alpha-Al2O3 [R-3c], Fe on Al's site, charge -2, spin 3/2, about C3 symmetry, nucleus: Al with 6 O at 1.77 to 2.03 Å, 3.1 Å from the atom with the most spin, mean of 3 alike; r2SCAN on HSE06 geometries; aluminum-27 nuclear quadrupole coupling eQV_zz/h: -6.09 MHz; Voronoi spin population of the atom: 0.000 electrons
w-aluminium nitride, Al-on-N antisite defect, charge +3, spin 1/2, about C1 symmetry, nucleus: Al with 2 N at 2.00 to 2.08 Å and 4 Al at 2.31 to 2.61 Å, part of the defect and with the most spin; r2SCAN on HSE06 geometries (remark: this charge is never the stable one); aluminum-27 nuclear quadrupole coupling eQV_zz/h: 15.8 MHz; Voronoi spin population of the atom: 0.350 electrons